- amorphous InGaZnO4 of low density (4.75 g/cm³), O atom (bonded to 3 In and 1 Zn at 2.04 to 2.31 Å), defect-free, quenched sample 7: DFT-r2SCAN (remark: such values missed their lab check; a learned potential made the glass) quadrupole coupling C_Q of ¹⁷O 4.49 MHz, field-gradient asymmetry η 0.46